Computed values

Compound & Space group & expt. & Method & Remark & Result \\
\hline
N$_{3}$Rh$_{2}$Ti$_{2}$V$_{2}$ & P$\bar{3}$m1, trigonal & - & r²SCAN & the magnetic order is undecided & largest atom-resolved magnetic moment 0.55 μ_B; μ$_{0M}$ 0.00 T; magnitude of the spin polarisation of the Fermi-level density of states 0.00 %; FM stabilisation energy against the most favourable competing order -4 meV per magnetic atom \\
Ni$_{3}$Sc & P4$_{1}$2$_{1}$2, tetragonal & - & r²SCAN & - & largest atom-resolved magnetic moment 0.44 μ_B; μ$_{0M}$ 0.13 T; magnitude of the spin polarisation of the Fermi-level density of states 31 %; FM stabilisation energy against the most favourable competing order 5 meV per magnetic atom \\
Fe$_{2}$O$_{3}$ (diiron trioxide) & C2/m, monoclinic & Fe2O3 (hematite, R-3c): ordered moment 4.9 μB (for Fe, bulk); Fe2O3 (γ, inverse spinel, Fd-3m): saturation magnetisation 0.519 T & r²SCAN & - & largest atom-resolved magnetic moment 3.73 μ_B; μ$_{0M}$ 0.00 T; FM stabilisation energy against the most favourable competing order -417 meV per magnetic atom \\
La$_{4}$Ni$_{3}$O$_{9}$ & Cmc2$_{1}$, orthorhombic & - & r2SCAN+U & - & largest atom-resolved magnetic moment 1.61 μ_B; μ$_{0M}$ 0.00 T; FM stabilisation energy against the most favourable competing order -82 meV per magnetic atom \\